Calculated properties

hexagonal LaHBrI (P6_3mc, hexagonal) | rVV10 | orientationally averaged effective hole mass (harmonic average): 1.385 m₀ | modulus of rigidity (Hill average): 15.74 GPa | VRH Young's modulus: 39.50 GPa | elastic modulus C11: 74.08 GPa | elastic modulus C12: 19.82 GPa
NaLiIn2Te4 (I-4) | GGA-PBEsol | orientationally averaged effective hole mass (harmonic average): 0.401 m₀ | modulus of rigidity (Hill average): 6.86 GPa | VRH Young's modulus: 18.79 GPa | elastic modulus C11: 31.67 GPa | elastic modulus C12: 19.11 GPa
TiSe2I2 (C2/m) | rVV10 (remark: doubtful) | orientationally averaged effective hole mass (harmonic average): 1.309 m₀
tetragonal magnesium indium sulfide (MgIn2S4) (P-42m, tetragonal) | BLYP (remark: doubtful) | orientationally averaged effective hole mass (harmonic average): 0.635 m₀
tetragonal YAgFr2Br2Cl4 (I4/mmm, tetragonal) | GGA-PBEsol | orientationally averaged effective hole mass (harmonic average): 0.720 m₀ | modulus of rigidity (Hill average): 9.48 GPa | VRH Young's modulus: 25.54 GPa | elastic modulus C11: 42.21 GPa | elastic modulus C12: 18.51 GPa
monoclinic Ba4AsSe2F (P2/m, monoclinic) | DFT-LDA | orientationally averaged effective hole mass (harmonic average): 0.344 m₀
orthorhombic Ca4NSbTe (Cmcm, orthorhombic) | SOGGA11 | orientationally averaged effective hole mass (harmonic average): 0.305 m₀
rhombohedral ordered Mg0.2Zn0.8S (R3m, rhombohedral) | DFT-LDA | orientationally averaged effective hole mass (harmonic average): 0.429 m₀
tetragonal Na2BeSiSe4 (I-4, tetragonal) | r2SCAN+D4 | orientationally averaged effective hole mass (harmonic average): 0.551 m₀
monoclinic IrLiRb2I4Br2 (C2/m, monoclinic) | vdW-DF2 | orientationally averaged effective hole mass (harmonic average): 2.105 m₀ | mixing energy relative to Rb2LiIrBr6 and Rb2LiIrI6 in the P-3m1 structure: -8.478 meV/atom
hexagonal IrLiS2 (P6_3/mmc, hexagonal) | TPSS | orientationally averaged effective hole mass (harmonic average): 1.183 m₀
monoclinic Ga2InCd3P3Se3 (Cm, monoclinic) | rMS-RPBEl | orientationally averaged effective hole mass (harmonic average): 0.178 m₀ | mixing energy relative to CdInPSe and CdGaPSe in the R3m structure: -2.214 meV/atom
monoclinic ordered SiS0.5Te1.5 (Cm, monoclinic) | DFT-LDA (remark: doubtful: the gap is so narrow that the bands may be inverted) | orientationally averaged effective hole mass (harmonic average): 0.914 m₀
triclinic In2YCsI4Br2 (P1, triclinic) | GGA-PBEsol | orientationally averaged effective hole mass (harmonic average): 0.710 m₀ | modulus of rigidity (Hill average): 1.73 GPa | VRH Young's modulus: 4.93 GPa | highest zone-center phonon frequency of the computed cell: 175.3 cm^-1 | mixing energy relative to CsYIn2Br6 and CsYIn2I6 in the R3 structure: -1.680 meV/atom | ν (Hill average): 0.424
monoclinic Mg2Ca2Sr2Sb3As (Cm, monoclinic) | HISS | orientationally averaged effective hole mass (harmonic average): 0.400 m₀
tetragonal AlNaCs2Br5F (I4mm, tetragonal) | HSE06 hybrid DFT (remark: doubtful) | orientationally averaged effective hole mass (harmonic average): 0.990 m₀
Au2SnS2Se (Cmc21) | GGA-PBEsol | orientationally averaged effective hole mass (harmonic average): 1.013 m₀ | modulus of rigidity (Hill average): 6.68 GPa | VRH Young's modulus: 17.38 GPa | ν (Hill average): 0.300 | longitudinal acoustic velocity (polycrystalline average): 1.825 km/s
rhombohedral zinc cyanamide (ZnCN2) (R-3m, rhombohedral) | r2SCAN meta-GGA (remark: doubtful) | orientationally averaged effective hole mass (harmonic average): 0.879 m₀
trigonal Sr3S2Te (P-3m1, trigonal) | r2SCAN meta-GGA | orientationally averaged effective hole mass (harmonic average): 0.561 m₀
rhombohedral ordered Mg0.8Zn0.2Te (R3m, rhombohedral) | DFT-LDA | orientationally averaged effective hole mass (harmonic average): 0.326 m₀
ZnGa2S2Te2 (P1) | GGA-PBEsol (remark: doubtful) | orientationally averaged effective hole mass (harmonic average): 0.297 m₀
Sr3PbTe4 (Pmmm) | GAM (remark: doubtful) | orientationally averaged effective hole mass (harmonic average): 0.233 m₀
monoclinic RbCsGe2F6 (Pm, monoclinic) | r2SCAN meta-GGA (remark: doubtful) | orientationally averaged effective hole mass (harmonic average): 1.656 m₀
rhombohedral SrMgNF (R3m, rhombohedral) | GGA-PBEsol (remark: doubtful) | orientationally averaged effective hole mass (harmonic average): 1.096 m₀